DFT results

Task: estimate the r²SCAN+rVV10 result for the (01-12) surface plane of AgSbS<sub>2</sub> (R-3).
Answer: surface energy per unit area 0.38 J/m²

Task: estimate the DFT-r2SCAN result for ScO (Pmmn).
Answer: ρ<sub>ph</sub>(300 K) along the best-conducting direction (r2SCAN, SOC-corrected where applicable) 24.88 μΩ-cm